Computed values

With rev-vdW-DF2, we obtain for the decomposition of surface-bound SiH2Cl to surface-bound SiH2 and chlorine adatom on Mo(321) (remark: further bonds break past the saddle) a breaking Si-Cl bond distance at the TS of 2.64 Å, an abs(ν_imag) at the TS, rigid slab of 113 cm⁻¹, a net adsorbate charge at the transition state from Bader analysis of -0.93 e and a ZPE correction to E_a,fwd of -0.04 eV.

With rev-vdW-DF2//r2SCAN+rVV10, we obtain for Sn(NMe2)4 adsorbed on hydroxylated anatase TiO2(001), with 4.7 terminal OH per nm² (undissociated, 0.78 molecules/nm²) (remark: not checked against measurements; the real surface's reconstruction is left out) an adsorbate binding energy E_b (more negative = stronger binding) of -1.19 eV.

With r2SCAN, we obtain for a Ga atom (neighbours O at 1.81, 1.83, 1.89 and 1.89 Å; nearest metal Ga at 2.99 Å; 4.85 Å from the defect) at an O vacancy holding one H (charge 0; as H on metal; the missing O was bonded to 2 Ga; nearest metals Ga at 1.6 Å, Ga at 1.9 Å, Ga at 2.6 Å, In at 3.2 Å and Ga at 3.5 Å) in amorphous In-Ga oxide (In:Ga = 1:2) (remark: not checked against measurements; a learned potential made the glass; it may ionize in a larger cell; this method's Ga and In couplings were 30 to 70% too small in two measured radicals; the isotropic part lacks core polarization; this form is never the stable one in HSE06) a ⁶⁹Ga isotropic hyperfine coupling constant of 85.6 MHz, a ⁶⁹Ga principal HFCC (smallest in magnitude) of 83.3 MHz, a ⁶⁹Ga HFC tensor principal value of intermediate magnitude of 83.4 MHz and a principal ⁶⁹Ga hyperfine coupling constant of largest magnitude of 90.1 MHz.

Calculations on IrSn2 [Fm-3m] with PBEsol + Boltzmann transport with electron-phonon scattering (remark: the same calculation in r2SCAN missed its lab check) yield an electron-phonon resistivity ρ_e-ph at T = 295 K of 15.7 μΩ-cm and a carrier mean free path of the electrons at 295 K, as the ρλ product over the electron-phonon resistivity of 7.32 nm.

With B2GP-PLYP-D3(BJ)//ωB97X-D3(BJ), we obtain for the gas-phase dissociation RuMeCl2 → RuMeCl + Cl (remark: not checked against measurements; a ground state's spin is unsure) a BDE(0 K) of 3.64 eV.

Calculations on an isolated pair of neutral Li and Au atoms (lowest electronic state found, relative to the separate atoms) with scalar-relativistic LDA (remark: not checked against measurements) yield an interaction potential at an internuclear distance of 0.125 Å of 9757.4 eV, an interaction potential at an internuclear distance of 0.15 Å of 6925.9 eV, an interaction potential at an internuclear distance of 0.2 Å of 3830.1 eV, an interaction potential at an internuclear distance of 0.25 Å of 2348.3 eV, an interaction potential at an internuclear distance of 0.3 Å of 1545.9 eV and an interaction potential at an internuclear distance of 0.35 Å of 1059.2 eV.

Calculations on gaseous IrFCl (name: chlorofluoroiridium) with ωB97M-V without VV10//ωB97X-D3(BJ) (remark: not checked against measurements) yield a static electronic polarizability (α_xx + α_yy + α_zz)/3 of 7.59 Å3.

Calculations on an O atom (neighbours Ga at 1.92 Å (which has 4 O), Zn at 1.99 Å (4 O), Ga at 2.06 Å (3 O), In at 2.39 Å (6 O); 3.6 Å from the defect) at an O vacancy (charge 0; the missing O was bonded to 3 Ga; nearest metals Ga at 1.6 Å, Ga at 1.8 Å, Ga at 2.4 Å, Zn at 2.7 Å and Ga at 3.5 Å) in amorphous In-Ga-Zn oxide (In:Ga:Zn = 1:2:1) with r2SCAN (remark: not checked against measurements; a learned potential made the glass; with the core hole its sign may differ) yield an initial-state O 1s core-level shift (CLS) from the mean O binding energy in the defect-free film of 0.91 eV and an initial-state contribution to the O 1s binding energy shift, referenced to the same atom with no defect present of 0.88 eV.